First-principles data

tetragonal Ru-Cu-Al compound Ru2CuAl (#123)
functional: HSE12s
density of states within about 0.2 eV of the Fermi level: 0.440 states/eV per atom
mean Fermi velocity: 6.501 10⁵ m/s

wolframite InTaO4, +1% biaxial strain in the (001) plane
functional: HSE06 hybrid DFT
computed band gap: 5.22 eV